amorphous SiO2 with 4.1 OH per nm², reaction C3H9Si* + H2 → C3H10Si + H* at a full inhibitor layer of (diethylamino)trimethylsilane (bound by SiMe3(NEt2) + H* → SiC3H9* + C4H11N; 2.8 per nm²), 1.45 nm² cell by r2SCAN+rVV10 (remark: one patch of a glass that a learned potential made; the slab has a lower form) => H-O distance of the bond formed in the reaction, in the product geometry 0.96 Å